Calculated properties

Calculations on tetragonal silver copper antimonide Ag<sub>2</sub>CuSb [P4/mmm, no. 123] with r2SCAN meta-GGA yield a plasma energy ħω_p of 7.25 eV, a root-mean-square Fermi velocity of 11.4 ×10⁵ m/s, a bulk resistivity × electron mean free path of 10.9 ×10⁻¹⁶ Ω m², a minimum plasma frequency of 7.07 eV, a ħω_p (max) of 7.33 eV and a best-axis ρλ of 10.6 ×10⁻¹⁶ Ω m². Calculations on orthorhombic cesium cadmium iodide Cs<sub>3</sub>CdI<sub>5</sub> [Pnma, no. 62] with r²SCAN+rVV10 yield an energy spacing of the two uppermost valence bands of 0.00 eV. Calculations on rhombohedral cobalt titanium oxide CoTiO<sub>3</sub> [R-3, no. 148] with r²SCAN+U yield an E above hull of 0.0 meV per atom and a mass per unit volume of 4.97 g cm⁻³. In the lab, CoTiO3 (R-3) shows a density of 4.986 g/cm³ (ilmenite type, 298 K, X-ray diffraction). With r2SCAN meta-GGA, we obtain for tetragonal intermetallic CaTiVIr<sub>2</sub> [I-4m2, no. 119] a free-carrier plasma energy without interband screening of 3.21 eV, a lowest plasmon energy ħω_pl of 12.61 eV, a solar absorptance α<sub>s</sub> (opaque) of 50 %, a light transmittance τ<sub>v</sub> of a 10 nm layer of 30 %, a hyperbolic spectral bandwidth Δ(ħω) of 0.00 eV and an average imaginary part of the interband relative permittivity (800–2500 nm) of 30.